First-principles data

Mo (space group Im-3m), interstitial P by DFT-r2SCAN => point-defect relaxation volume from a 216-site supercell calculation 20.1 Å3, distance from the point-defect atom to the closest molybdenum atom 2.16 Å, Bader charge of the P defect atom -1.07 e